Relaxed structures from a DFT study of Cu on Al's site in AlAs (F-43m)

They can include metastable forms and reference structures, such as a clean host or a free molecule. Learned potentials proposed many of the starting structures, and made any amorphous part.

A periodic cell (Al127As128Cu, charge -1, net moment 1 μB), relaxed in HSE06:
256
Lattice="-11.3653 11.3653 11.3653 11.3653 -11.3653 11.3653 11.3653 11.3653 -11.3653" pbc="T T T"
As 12.696 9.942 -9.941
Al 11.383 8.505 -8.505
Al 8.587 11.393 -8.548
As 7.11 7.103 -7.103
As 12.787 7.078 -7.077
As 9.95 9.937 -7.097
As 7.123 12.781 -7.109
Al 5.685 5.685 -5.685
Al 11.366 5.667 -5.667
Al 8.53 8.526 -5.682
Al 14.206 8.519 -5.681
Al 5.696 11.369 -5.689
As 7.096 4.258 -4.258
As 4.264 7.107 -4.265
As 9.943 7.097 -4.256
As 7.106 9.944 -4.259
As 12.785 9.942 -4.259
As 4.268 12.784 -4.266
As 12.79 4.249 -4.248
Al 5.663 2.84 -2.84
Al 11.365 2.832 -2.832
Al 17.079 2.827 -2.827
Al 8.519 5.678 -2.839
Al 14.215 5.674 -2.836
Al 5.683 8.525 -2.842
Al 11.367 8.519 -2.84
Al 2.843 11.366 -2.845
Al 8.526 11.366 -2.841
Al 5.682 14.207 -2.84
As 7.084 1.417 -1.417
As 12.792 1.416 -1.416
As 18.515 1.414 -1.414
As 4.243 4.256 -1.416
As 9.94 4.255 -1.417
As 15.643 4.253 -1.419
As 7.098 7.099 -1.418
As 12.789 7.096 -1.419
As 4.261 9.945 -1.421
As 9.945 9.941 -1.419
As 7.104 12.786 -1.419
As 4.259 15.625 -1.42
Cu -0.001 0 -0.001
Al 5.645 0 0
Al 11.365 0 0
Al 17.086 0 0
Al 2.778 2.817 -0.029
Al 8.51 2.835 -0.001
Al 14.22 2.835 0.002
Al 0 5.679 0
Al 5.669 5.675 -0.004
Al 11.365 5.675 0
Al 2.839 8.524 -0.001
Al 8.522 8.52 0
Al 14.209 8.519 0.001
Al 0 11.365 0
Al 5.683 11.365 0
Al 2.839 14.206 0.002
Al 0 17.051 0
Al 5.668 17.055 0.004
Al 2.777 19.914 0.028
As 7.084 -1.418 1.418
As 12.792 -1.417 1.417
As 18.515 -1.415 1.415
As -1.331 1.423 1.426
As 4.216 1.415 1.415
As 9.938 1.416 1.417
As 15.647 1.417 1.418
As 1.415 4.268 1.429
As 7.088 4.254 1.42
As 12.791 4.255 1.418
As -1.42 7.106 1.423
As 4.26 7.105 1.421
As 9.942 7.096 1.42
As 1.42 9.945 1.424
As 7.104 9.944 1.42
As 12.785 9.941 1.42
As -1.42 12.785 1.424
As 4.261 12.785 1.421
As 1.42 15.624 1.423
As -1.416 18.462 1.429
As 4.241 18.475 1.416
Al 5.662 -2.84 2.841
Al 11.365 -2.833 2.833
Al 17.079 -2.828 2.828
Al 2.777 -0.028 2.817
Al 8.51 -0.002 2.836
Al 14.22 0.001 2.836
Al 5.651 2.827 2.828
Al 11.365 2.832 2.833
Al 17.068 2.84 2.841
Al -2.841 5.684 2.847
Al 2.835 5.683 2.839
Al 8.515 5.674 2.836
Al 14.211 5.678 2.84
Al -0.002 8.524 2.847
Al 5.682 8.523 2.84
Al 11.363 8.519 2.841
Al -2.843 11.366 2.846
Al 2.843 11.364 2.846
Al 8.526 11.364 2.842
Al 0.002 14.206 2.847
Al 5.683 14.205 2.843
Al -2.835 17.047 2.839
Al 2.84 17.046 2.847
Al -0.018 2.86 2.86
As 12.79 -4.249 4.249
As 9.941 4.248 4.249
As 7.095 -4.259 4.259
As 4.242 -1.416 4.256
As 9.94 -1.418 4.256
As 15.643 -1.42 4.254
As 1.415 1.428 4.269
As 7.088 1.419 4.254
As 12.791 1.417 4.256
As -1.422 4.287 4.288
As 4.256 4.262 4.262
As 15.635 4.258 4.259
As -4.264 7.107 4.265
As 1.423 7.109 4.269
As 7.101 7.1 4.258
As 12.788 7.097 4.257
As -1.423 9.946 4.269
As 4.268 9.946 4.267
As 9.945 9.942 4.26
As -4.268 12.784 4.266
As 1.423 12.784 4.269
As 7.106 12.786 4.26
As -1.423 15.621 4.269
As 4.264 15.623 4.265
Al 5.685 -5.686 5.686
Al 11.366 -5.667 5.667
Al 8.519 -2.839 5.679
Al 14.215 -2.836 5.674
Al 0 0 5.68
Al 5.669 -0.004 5.676
Al 11.365 0 5.676
Al -2.841 2.846 5.684
Al 2.835 2.839 5.684
Al 8.515 2.836 5.674
Al 14.211 2.839 5.679
Al -5.685 5.685 5.686
Al -0.001 5.698 5.699
Al 5.68 5.679 5.68
Al 11.364 5.667 5.667
Al -2.85 8.529 5.692
Al 2.846 8.526 5.687
Al 8.524 8.519 5.682
Al 14.2 8.526 5.683
Al 0 11.365 5.69
Al 5.696 11.361 5.69
Al -2.846 14.204 5.687
Al 2.85 14.201 5.692
As 7.11 -7.103 7.104
As 12.787 -7.078 7.078
As 4.264 -4.265 7.108
As 9.943 -4.256 7.097
As 7.097 -1.419 7.099
As 12.789 -1.419 7.097
As -1.42 1.423 7.107
As 4.26 1.421 7.106
As 9.942 1.419 7.097
As -4.264 4.265 7.108
As 1.422 4.268 7.11
As 7.101 4.258 7.101
As 12.788 4.256 7.097
As -1.425 7.116 7.117
As 4.27 7.106 7.107
As 9.943 7.077 7.078
As 15.621 7.103 7.104
As -4.277 9.945 7.112
As 1.426 9.947 7.11
As 7.123 9.949 7.11
As 12.78 9.937 7.098
As -1.426 12.782 7.11
As 4.277 12.785 7.112
Al 11.384 -8.506 8.506
Al 8.53 -5.683 8.527
Al 14.206 -5.681 8.519
Al 5.683 -2.843 8.526
Al 11.367 -2.841 8.519
Al 2.839 -0.001 8.525
Al 8.522 -0.001 8.52
Al -0.002 2.846 8.525
Al 5.682 2.84 8.523
Al 11.363 2.84 8.519
Al -2.85 5.691 8.53
Al 2.846 5.687 8.527
Al 8.524 5.681 8.519
Al 14.2 5.682 8.527
Al -5.714 8.538 8.538
Al 0 8.532 8.533
Al 5.702 8.525 8.525
Al 11.346 8.505 8.506
Al 8.588 11.336 8.549
Al -2.855 11.367 8.53
Al 2.855 11.363 8.53
As 12.697 -9.941 9.942
As 9.95 -7.098 9.937
As 7.106 -4.26 9.945
As 12.785 -4.259 9.943
As 4.261 -1.421 9.946
As 9.945 -1.42 9.942
As 1.42 1.423 9.946
As 7.104 1.419 9.945
As 12.785 1.419 9.942
As -1.424 4.269 9.947
As 4.267 4.266 9.947
As 9.945 4.259 9.943
As -4.278 7.111 9.946
As 1.426 7.109 9.948
As 7.123 7.109 9.949
As 12.78 7.097 9.937
As -1.427 9.949 9.949
As 4.281 9.948 9.948
As 10.034 9.94 9.942
As -7.15 9.951 9.951
Al 8.587 8.548 11.337
Al 8.588 -8.549 11.394
Al 5.697 -5.69 11.37
Al 8.526 -2.842 11.367
Al 0 0 11.366
Al 5.683 0 11.366
Al -2.843 2.845 11.367
Al 2.843 2.845 11.365
Al 8.526 2.841 11.365
Al 0 5.689 11.366
Al 5.696 5.689 11.362
Al -2.855 8.529 11.367
Al 2.855 8.529 11.364
As 7.124 -7.11 12.782
As 4.268 -4.267 12.784
As 7.104 -1.42 12.787
As -1.42 1.424 12.785
As 4.261 1.421 12.785
As -4.268 4.266 12.784
As 1.423 4.269 12.785
As 7.106 4.259 12.787
As -1.426 7.109 12.783
As 4.277 7.111 12.785
Al 5.682 -2.84 14.208
Al 2.839 0.001 14.207
Al 0.002 2.846 14.206
Al 5.683 2.842 14.206
Al -2.846 5.687 14.205
Al 2.85 5.691 14.202
As 4.26 -1.421 15.625
As 1.42 1.423 15.625
As -1.423 4.268 15.622
As 4.264 4.265 15.623
Al -2.835 2.838 17.048
Al 2.841 2.846 17.047
Al 0 0 17.051
Al 5.669 0.004 17.055
As -1.415 1.428 18.463
As 4.242 1.416 18.475
Al 2.778 0.029 19.914

A periodic cell (Al127As128Cu, charge -2), relaxed in HSE06:
256
Lattice="-11.3653 11.3653 11.3653 11.3653 -11.3653 11.3653 11.3653 11.3653 -11.3653" pbc="T T T"
Al 11.418 8.558 -8.558
Al 8.558 11.418 -8.558
As 7.108 7.108 -7.108
As 12.782 7.097 -7.097
As 9.947 9.948 -7.126
As 7.097 12.783 -7.097
Al 5.689 5.689 -5.689
Al 11.372 5.682 -5.682
Al 8.539 8.539 -5.702
Al 5.682 11.372 -5.682
As 7.105 4.264 -4.264
As 12.786 4.257 -4.257
As 4.264 7.106 -4.264
As 9.944 7.106 -4.267
As 7.106 9.945 -4.267
As 4.257 12.786 -4.257
Al 5.674 2.846 -2.845
Al 11.366 2.838 -2.838
Al 17.067 2.826 -2.826
Al 2.845 5.674 -2.845
Al 8.526 5.687 -2.846
Al 14.211 5.678 -2.839
Al 5.687 8.526 -2.846
Al 11.368 8.526 -2.85
Al 2.838 11.367 -2.838
Al 8.526 11.369 -2.85
Al 5.678 14.212 -2.839
Al 2.826 17.068 -2.826
As 1.386 1.387 -1.387
As 7.094 1.42 -1.42
As 12.789 1.419 -1.419
As 18.491 1.418 -1.418
As 4.268 4.268 -1.417
As 9.943 4.262 -1.421
As 15.632 4.259 -1.421
As 1.42 7.095 -1.42
As 7.108 7.108 -1.421
As 12.785 7.104 -1.422
As 4.261 9.943 -1.421
As 9.946 9.947 -1.424
As 1.418 12.789 -1.419
As 7.103 12.786 -1.422
As 4.259 15.632 -1.421
As 1.417 18.491 -1.418
Al 2.807 2.807 -0.053
Cu 0 0 0
Al 5.655 0 0
Al 11.365 0 0
Al 17.075 0 0
Al 8.515 2.839 -0.003
Al 14.214 2.839 0.003
Al 0 5.655 0
Al 5.683 5.683 -0.007
Al 11.365 5.683 0
Al 2.839 8.516 -0.003
Al 8.527 8.527 -0.001
Al 0 11.365 0
Al 5.682 11.365 0
Al 2.839 14.215 0.003
Al 0 17.075 0
As 1.386 -1.387 1.387
As 7.094 -1.42 1.42
As 12.789 -1.419 1.419
As 18.491 -1.417 1.418
As -1.387 1.387 1.387
As 4.239 1.418 1.418
As 9.941 1.419 1.419
As 15.636 1.42 1.42
As 1.417 4.239 1.417
As 7.098 4.259 1.421
As 12.787 4.262 1.421
As -1.42 7.095 1.42
As 4.259 7.099 1.421
As 9.944 7.104 1.422
As 1.418 9.941 1.419
As 7.103 9.945 1.422
As -1.419 12.789 1.419
As 4.261 12.788 1.421
As 1.42 15.636 1.42
As -1.418 18.491 1.418
Al 5.674 -2.845 2.845
Al 11.366 -2.838 2.838
Al 17.067 -2.826 2.826
Al 2.807 -0.053 2.807
Al 8.515 -0.003 2.839
Al 14.214 0.003 2.839
Al -0.053 2.807 2.807
Al 5.663 2.826 2.826
Al 11.364 2.838 2.838
Al 17.056 2.846 2.845
Al -2.846 5.674 2.845
Al 2.826 5.663 2.826
Al 8.518 5.678 2.839
Al 14.204 5.687 2.846
Al -0.004 8.516 2.839
Al 5.678 8.519 2.839
Al 11.362 8.526 2.849
Al -2.839 11.366 2.838
Al 2.838 11.364 2.838
Al 8.526 11.362 2.85
Al 0.003 14.215 2.839
Al 5.687 14.204 2.846
Al -2.827 17.068 2.826
Al 2.845 17.057 2.845
As 1.417 1.418 4.239
As 7.105 -4.264 4.264
As 12.786 -4.257 4.257
As 4.268 -1.417 4.268
As 9.943 -1.42 4.262
As 15.632 -1.421 4.259
As 7.098 1.421 4.259
As 12.787 1.421 4.262
As -1.418 4.268 4.268
As 4.257 4.257 4.257
As 9.944 4.257 4.257
As 15.625 4.264 4.264
As -4.265 7.106 4.264
As 1.42 7.099 4.259
As 7.101 7.101 4.26
As 12.786 7.106 4.267
As -1.421 9.943 4.262
As 4.257 9.944 4.257
As 9.945 9.945 4.271
As -4.257 12.786 4.257
As 1.42 12.788 4.262
As 7.106 12.786 4.267
As -1.421 15.632 4.259
As 4.264 15.625 4.264
Al 5.689 -5.689 5.689
Al 11.372 -5.682 5.682
Al 2.845 -2.845 5.674
Al 8.526 -2.846 5.687
Al 14.211 -2.839 5.678
Al 0 0 5.655
Al 5.683 -0.007 5.683
Al 11.365 0 5.683
Al -2.846 2.845 5.674
Al 2.826 2.826 5.663
Al 8.518 2.839 5.678
Al 14.204 2.846 5.687
Al -5.69 5.689 5.689
Al -0.007 5.683 5.683
Al 5.676 5.676 5.676
Al 11.358 5.682 5.682
Al -2.847 8.526 5.687
Al 2.839 8.519 5.678
Al 8.52 8.52 5.691
Al -5.683 11.372 5.682
Al 0 11.365 5.683
Al 5.682 11.358 5.682
Al -2.839 14.212 5.678
Al 2.846 14.204 5.687
As 7.108 -7.108 7.108
As 12.782 -7.097 7.097
As 4.264 -4.264 7.105
As 9.944 -4.267 7.106
As 1.42 -1.42 7.095
As 7.108 -1.421 7.108
As 12.785 -1.422 7.103
As -1.42 1.42 7.095
As 4.259 1.421 7.098
As 9.944 1.422 7.104
As -4.265 4.264 7.105
As 1.42 4.259 7.098
As 7.101 4.26 7.101
As 12.786 4.267 7.106
As -7.108 7.108 7.108
As -1.421 7.108 7.108
As 4.259 7.101 7.101
As 9.948 7.097 7.097
As -4.267 9.945 7.106
As 1.422 9.945 7.103
As 7.097 9.948 7.097
As -7.098 12.783 7.097
As -1.423 12.786 7.103
As 4.266 12.786 7.106
Al 8.539 -5.702 8.539
Al 5.686 -2.846 8.526
Al 11.368 -2.849 8.526
Al 2.839 -0.003 8.516
Al 8.527 -0.001 8.527
Al -0.004 2.84 8.516
Al 5.678 2.839 8.519
Al 11.362 2.85 8.526
Al -2.847 5.687 8.526
Al 2.839 5.678 8.519
Al 8.519 5.691 8.52
Al -5.703 8.539 8.539
Al -0.002 8.527 8.527
Al 5.691 8.52 8.52
Al -2.85 11.369 8.526
Al 2.849 11.362 8.526
Al 11.418 -8.558 8.558
Al 11.312 8.558 8.558
Al 8.558 11.313 8.558
Al -8.559 11.418 8.558
As 9.947 -7.126 9.948
As 7.106 -4.267 9.945
As 4.261 -1.42 9.943
As 9.946 -1.424 9.947
As 1.418 1.419 9.941
As 7.103 1.422 9.945
As -1.421 4.262 9.943
As 4.257 4.257 9.944
As 9.945 4.271 9.945
As -4.267 7.106 9.945
As 1.422 7.104 9.945
As 7.097 7.097 9.948
As -7.126 9.948 9.948
As -1.424 9.947 9.947
As 4.27 9.945 9.945
As 9.978 9.979 9.978
Al 8.558 8.558 11.313
Al 8.558 -8.558 11.418
Al 5.682 -5.682 11.372
Al 2.838 -2.838 11.366
Al 8.525 -2.849 11.368
Al 0 0 11.365
Al 5.682 0 11.365
Al -2.839 2.838 11.366
Al 2.838 2.838 11.364
Al 8.526 2.85 11.362
Al -5.683 5.682 11.372
Al 0 5.683 11.365
Al 5.682 5.682 11.358
Al -2.85 8.526 11.368
Al 2.849 8.526 11.362
Al -8.559 8.558 11.418
As 7.097 -7.097 12.782
As 4.257 -4.257 12.786
As 1.418 -1.419 12.789
As 7.103 -1.422 12.786
As -1.419 1.419 12.789
As 4.261 1.421 12.787
As -4.257 4.257 12.786
As 1.42 4.262 12.787
As 7.106 4.267 12.786
As -7.098 7.097 12.782
As -1.423 7.104 12.786
As 4.266 7.106 12.786
Al 5.678 -2.839 14.212
Al 2.839 0.003 14.215
Al 0.003 2.84 14.215
Al 5.687 2.847 14.204
Al -2.84 5.678 14.212
Al 2.846 5.687 14.204
As 4.259 -1.421 15.632
As 1.42 1.42 15.636
As -1.421 4.259 15.632
As 4.264 4.264 15.625
Al 2.826 -2.826 17.068
Al 0 0 17.075
Al -2.827 2.826 17.068
Al 2.845 2.846 17.056
As 1.417 -1.417 18.491
As -1.418 1.418 18.491

A periodic cell (Al127As128Cu, net moment 2 μB), relaxed in DD-r2SCAN (12.1% exact exchange):
256
Lattice="-11.3351 11.3351 11.3351 11.3351 -11.3351 11.3351 11.3351 11.3351 -11.3351" pbc="T T T"
As 9.914 9.915 -7.087
Al 5.666 5.667 -5.666
Al 8.498 8.499 -5.67
As 7.088 4.253 -4.252
As 12.751 4.257 -4.257
As 4.252 7.089 -4.252
As 9.919 7.086 -4.253
As 7.086 9.92 -4.253
As 4.257 12.751 -4.257
Al 5.672 2.839 -2.834
Al 11.334 2.838 -2.837
Al 17.002 2.832 -2.832
Al 2.838 5.672 -2.834
Al 8.504 5.67 -2.834
Al 14.168 5.671 -2.837
Al 5.67 8.505 -2.834
Al 11.336 8.503 -2.836
Al 2.838 11.335 -2.837
Al 8.503 11.336 -2.836
Al 5.67 14.168 -2.837
Al 2.832 17.003 -2.832
As 7.087 1.419 -1.417
As 12.75 1.42 -1.418
As 4.279 4.279 -1.422
As 9.92 4.254 -1.417
As 15.584 4.252 -1.419
As 1.418 7.088 -1.417
As 7.096 7.097 -1.418
As 12.752 7.086 -1.417
As 4.253 9.921 -1.417
As 9.921 9.922 -1.418
As 1.42 12.751 -1.418
As 7.086 12.753 -1.417
As 4.251 15.585 -1.419
As 1.432 1.434 -1.337
Al 5.67 0.004 0.002
Al 11.334 0 -0.001
Al 16.999 -0.004 0.002
Al 8.503 2.836 0
Al 14.166 2.837 0.001
Al 2.865 2.866 -0.012
Al 0.003 5.671 0.002
Al 5.684 5.685 0.002
Al 11.335 5.671 0.002
Al 2.836 8.504 0
Al 8.508 8.509 0.003
Al -0.001 11.335 -0.001
Al 5.67 11.336 0.002
Al 2.836 14.167 0.001
As 1.377 -1.379 1.383
As 7.087 -1.417 1.415
As 12.75 -1.418 1.417
As -1.379 1.378 1.383
As 4.262 1.433 1.412
As 9.919 1.419 1.417
As 15.582 1.417 1.415
As 1.432 4.263 1.412
As 7.091 4.257 1.418
As 12.751 4.255 1.42
As -1.417 7.088 1.415
As 4.257 7.092 1.418
As 9.921 7.089 1.421
As 1.418 9.92 1.417
As 7.088 9.922 1.421
As -1.419 12.75 1.417
As 4.254 12.752 1.42
As 1.416 15.582 1.415
Al 5.664 -2.83 2.828
Al 11.334 -2.837 2.836
Al 2.82 0.022 2.802
Al 8.503 0 2.833
Al 14.166 0 2.833
Al 19.849 -0.022 2.802
Al 0.022 2.821 2.802
Al 5.675 2.84 2.835
Al 11.335 2.837 2.836
Al 17.005 2.83 2.828
Al -2.83 5.665 2.828
Al 2.839 5.676 2.835
Al 8.505 5.672 2.838
Al 14.168 5.67 2.839
Al -0.001 8.504 2.833
Al 5.671 8.506 2.838
Al 11.336 8.504 2.842
Al -2.837 11.335 2.836
Al 2.836 11.335 2.836
Al 8.504 11.336 2.841
Al 0 14.167 2.833
Al 5.67 14.169 2.839
Al 2.829 17.006 2.828
Al -0.023 19.849 2.803
As 7.08 -4.249 4.249
As 4.236 -1.41 4.23
As 15.582 -1.417 4.25
As 1.42 1.42 4.248
As 7.087 1.417 4.25
As 18.432 1.41 4.231
As -1.411 4.237 4.23
As 15.589 4.249 4.249
As -4.249 7.081 4.249
As 1.417 7.088 4.25
As -1.418 15.582 4.25
As 4.248 15.59 4.249
As 1.41 18.433 4.231
As 12.749 -4.254 4.256
As 9.918 -1.417 4.251
As 12.751 1.417 4.251
As 4.253 4.254 4.25
As 9.92 4.254 4.256
As 7.086 7.087 4.254
As 12.753 7.089 4.261
As -1.418 9.919 4.251
As 4.254 9.92 4.256
As 9.92 9.921 4.26
As -4.255 12.75 4.256
As 1.417 12.751 4.251
As 7.089 12.754 4.261
Al 5.667 -5.667 5.667
Al 11.334 -5.672 5.676
Al 2.828 -2.828 5.655
Al 8.499 -2.833 5.666
Al 14.167 -2.833 5.669
Al -0.001 0 5.658
Al 5.66 0.003 5.657
Al 11.334 0 5.668
Al 17.009 -0.003 5.657
Al -2.829 2.828 5.655
Al 2.836 2.836 5.665
Al 8.502 2.833 5.669
Al 14.17 2.833 5.666
Al -5.668 5.667 5.667
Al 0.002 5.66 5.657
Al 5.668 5.669 5.669
Al 11.335 5.673 5.676
Al -2.834 8.5 5.666
Al 2.833 8.503 5.669
Al 8.501 8.502 5.675
Al -5.673 11.335 5.676
Al -0.001 11.335 5.668
Al 5.672 11.335 5.677
Al -2.834 14.167 5.669
Al 2.833 14.171 5.666
Al -0.003 17.01 5.657
As 7.084 -7.085 7.088
As 12.753 -7.088 7.096
As 4.246 -4.247 7.077
As 9.916 -4.249 7.085
As 1.415 -1.416 7.079
As 7.077 -1.416 7.078
As 12.751 -1.416 7.085
As -1.416 1.416 7.079
As 4.248 1.415 7.082
As 9.918 1.416 7.085
As -4.247 4.247 7.077
As 1.415 4.249 7.082
As 7.082 4.246 7.083
As 12.753 4.249 7.085
As -7.085 7.085 7.088
As -1.417 7.078 7.078
As 4.246 7.082 7.083
As 9.916 7.089 7.096
As -4.25 9.917 7.085
As 1.415 9.918 7.085
As 7.089 9.916 7.097
As -7.089 12.754 7.096
As -1.416 12.752 7.085
As 4.249 12.753 7.085
Al 11.358 -8.518 8.537
Al 8.502 -5.668 8.503
Al 5.663 -2.833 8.498
Al 11.334 -2.832 8.502
Al 2.831 -0.001 8.499
Al 8.496 0 8.498
Al -0.002 2.832 8.499
Al 5.664 2.831 8.501
Al 11.335 2.832 8.502
Al -2.834 5.664 8.498
Al 2.83 5.665 8.501
Al 8.496 5.663 8.502
Al -5.668 8.503 8.503
Al -0.001 8.497 8.498
Al 5.662 8.496 8.502
Al 11.312 8.519 8.537
Al -2.833 11.335 8.502
Al 2.832 11.336 8.502
Al 8.518 11.312 8.538
Al -8.519 11.359 8.537
As 9.925 -7.082 9.918
As 7.083 -4.249 9.916
As 4.248 -1.417 9.918
As 9.914 -1.416 9.917
As 1.413 1.413 9.917
As 7.081 1.414 9.918
As -1.418 4.249 9.918
As 4.238 4.239 9.917
As 9.916 4.247 9.918
As -4.25 7.083 9.916
As 1.414 7.081 9.918
As 7.056 7.056 9.913
As 12.745 7.081 9.918
As -7.082 9.925 9.918
As -1.416 9.915 9.917
As 4.246 9.916 9.918
As 7.081 12.745 9.918
As 9.901 9.902 9.999
Al 8.52 -8.521 11.317
Al 5.673 -5.674 11.332
Al 2.835 -2.835 11.337
Al 8.498 -2.832 11.336
Al -0.001 0 11.338
Al 5.663 -0.001 11.337
Al -2.836 2.835 11.337
Al 2.826 2.827 11.338
Al 8.498 2.831 11.335
Al -5.674 5.674 11.332
Al -0.001 5.664 11.337
Al 5.65 5.65 11.337
Al 11.33 5.664 11.337
Al -8.522 8.521 11.317
Al -2.833 8.498 11.336
Al 2.831 8.499 11.335
Al 8.468 8.469 11.324
As 7.098 -7.098 12.747
As -7.099 7.099 12.747
As 9.902 7.071 12.748
As 7.071 9.902 12.748
As 4.255 -4.255 12.753
As 1.417 -1.418 12.756
As 7.08 -1.417 12.755
As -1.419 1.418 12.756
As 4.246 1.413 12.756
As 1.413 4.246 12.756
As 7.077 4.243 12.753
As -4.256 4.255 12.753
As -1.418 7.081 12.755
As 4.242 7.078 12.753
Al 5.664 -2.834 14.174
Al 2.83 -0.001 14.177
Al -0.002 2.831 14.177
Al 5.663 2.829 14.173
Al -2.835 5.665 14.174
Al 2.829 5.663 14.173
Al 8.494 5.659 14.171
Al 5.658 8.495 14.171
As 4.245 -1.419 15.596
As 1.414 1.415 15.595
As -1.419 4.246 15.596
As 4.248 4.248 15.589
As 7.081 7.081 15.585
Al 2.824 -2.825 17.023
Al -0.001 0 17.021
Al -2.825 2.825 17.023
Al 2.833 2.833 17.01
As 1.408 -1.409 18.451
As -1.409 1.409 18.452
Cu 0 0.001 22.56
